Calculated properties

| Crystal | Space group | Case | Functional | Remark | Result | experiment |
|---|---|---|---|---|---|---|
| TiSSe | - | sheet, two layers, parallel, S over Se | rev-vdW-DF2 | doubtful | E_vac − EF 5.63 eV | - |
| cadmium dibromide | - | atomically thin sheet, bilayer, parallel stacking, Br over Cd | PBE+D3 | - | binding energy per unit area between the two layers 0.186 J/m^2 | - |
| As3 Ga2 In2 Sb1 | R3m | - | r2SCAN | - | formation energy per atom -0.30 eV/atom | - |
| zinc-blende GaP | F-43m | - | PBE | - | harmonic mean of the directional hole effective masses 0.215 m_0 | hole mass = 0.5 m_e (mean value) |
| As1 In2 P1 | P-4m2 | - | PBEsol | - | mean atomic volume 26.7 A^3/atom | - |
| SnSe2 | - | sheet, two layers, parallel, Se over a deeper Se | PBE+D3(BJ) | - | IP 5.93 eV | - |
| Mo1 Se1 Te1 | - | atomically thin sheet, bilayer, parallel stacking, Te over Mo | HSE06@PBE | doubtful | CBM depth below vacuum 4.43 eV | - |
| NiPtFe2 | P4/mmm | 3 + 3 superlattice | PBE | - | mean atomic volume 12.7 A^3/atom | - |
| C1 N1 Ta2 W2 | P2/m | - | PET-MAD-S 1.6 (machine-learned potential) | - | mean atomic volume 12.9 A^3/atom | - |
| Ge1 Mo1 Si1 Ti1 | P3m1 | superlattice period 3 + 3 | PBE | - | density of states within about 0.4 eV of the Fermi energy 0.618 states/eV per atom | - |
| C1 N1 Nb2 | R-3m | - | MACE-MPA-0 (machine-learned potential) | - | mean atomic volume 11.2 A^3/atom | - |
| Ba2 Cu1 O2 Te1 | P4/mmm | - | PBE | - | computed E_gap 0.00 eV | - |